Simulation summary

## InTe (indium telluride) (P63/mmc, #194), free-standing 2D crystal, 1 ML
LDA results
conduction band minimum below the vacuum level: 4.23 eV

## δ-MoN (P63mc, #186), neutral molybdenum vacancy (site 2 of 2), 32-atom supercell
GGA-PBEsol results
near-Fermi-level density of states (DOS, window half-width ≈ 0.4 eV): 0.443 states/eV per atom